DFT results

Task: estimate the r2SCAN result for Ca2Ir3Ge [R-3m].
Answer: states at the Fermi level per eV per atom of its element (Ca 3d) 0.13, states at the Fermi level per eV per atom of its element (Ir 5d) 0.81, states at the Fermi level per eV per atom of its element (Ge 4s) 0.087 and states at the Fermi level per eV per atom of its element (Ge 4p) 0.27

Q: What does r2SCAN give for CaIrAlSi2 [I-4m2]?
A: The permittivity at 633 nm (ε1) is 7.7 and the permittivity at 633 nm (ε2) is 21.

Q: What does r2SCAN+rVV10 give for Sr3Ag2Bi4 [C2/m]?
A: The resistivity times mean free path along worst axis is 727 ×10⁻¹⁶ Ω m².

Task: estimate the r2SCAN+rVV10 result for Cs2Cu2ZrTe4 [C222].
Answer: electron mass (along a) 0.42 m_e, electron mass (along c) 0.55 m_e and electron mass (along b) 1.6 m_e